Simulation summary

DFT-r2SCAN gives P substituting for Se (next to 1 Ca, 4 Mg and 1 Mn) in CaMg2MnSe4 (Fmmm) (1 in 16) a net μ$_{spin}$ per cell of 1 μB and a maximum site-projected spin moment of 4.468 μB.
r2SCAN+SOC gives trigonal Ca$_2$RuZn$_6$ (P-3m1) a ΔE$_f$ of -0.22 eV atom⁻¹.
DFT-r2SCAN predicts that orthorhombic LiFeO$_3$ (Pnna) (remark: not the ground state) has a net spin moment of 0.60 μB per atom.
DFT-HSE06 gives Nb2CrRuN2 (P4mm) a density of states N(E) averaged over approximately E$_F$ ± 0.2 eV of 0.295 states/eV per atom.
DFT-r2SCAN predicts that trigonal RbSe (P31m) has a lattice constant a of 9.346 Å and a c of 6.251 Å.
r2SCAN0 gives Au substituting for Zn ($\mathrm{Au_{Zn}}$) in tetragonal MgZnSi$_2$P$_4$ (I-4) (1 in 5) (remark: doubtful) a calculated widest gap in the density of states around E$_F$ of 1.179 eV.
vdW-DF-cx predicts that BaMoO4 (I41/amd) has a calculated widest gap in the density of states around E$_F$ of 4.181 eV and a calculated occupied-unoccupied gap of 4.181 eV. Measurements on BaMoO4 (scheelite, I41/a) find an optical gap of 4.3 eV (powder, solid-state synthesis at 900 C, crystallite size 154 nm, UV-Vis absorption).
DFT-PBEsol predicts that Sn substituting for Sb ($\mathrm{Sn_{Sb}}$) in monoclinic VSbO$_5$ (C2/c) (1 in 4) has a substitution energy E$_{sub}$ of 1.18 eV.
DFT-r2SCAN gives a neutral missing Ge atom ($\mathrm{v_{Ge}}$) in tetragonal YTiGe (I4/mmm) (30-atom cell) a density of states N(E) averaged over approximately E$_F$ ± 0.4 eV of 0.560 states/eV per atom, a spin polarization around the Fermi energy of 22.67 %, a net μ$_{spin}$ per cell of 19.95 μB and a maximum site-projected spin moment of 1.282 μB.
PBEsol+DMFT predicts that Ta substituting for Mo ($\mathrm{Ta_{Mo}}$) in hexagonal MoIr$_3$ (P6$_3$/mmc) (1 in 6) has a largest long-lived d-shell local moment in the paramagnetic state of 0.067 μB and a largest unscreened (instantaneous) d-shell local moment of 1.754 μB.
DFT-PBEsol gives orthorhombic AuAgCu$_2$(110) (Pmmm) (4.4 Å film) a workfunction of 4.99 eV.
HSE06+D3 predicts that a nanosheet of monoclinic BiAs$_3$S$_6$ (P2$_1$/m) (1 layer) has a calculated VBM–CBM gap of 1.46 eV.
r2SCAN+rVV10 gives rhombohedral Sc$_2$Pt$_3$Al (R-3m) a density of states N(E) averaged over approximately E$_F$ ± 0.4 eV of 0.491 states/eV per atom.
DFT-r2SCAN gives Mg substituting for Si in 3C-SiC (F-43m) (1 in 27) a lattice constant a of 4.375 Å, an average bond length at the dopant site (4 nearest neighbors) of 2.098 Å and an atomic volume change ΔΩ/Ω$_0$ of 1.296 %.
rVV10 predicts that a nanosheet of h-W$_2$N$_3$ (2 layers) has a calculated VBM–CBM gap of 0.00 eV.
PET-OMAD-S (machine-learned potential) predicts that the (001) surface of In5Sn2 (C2/m) (14.7 Å film) has a γ$_{surf}$ of 0.46 J/m2.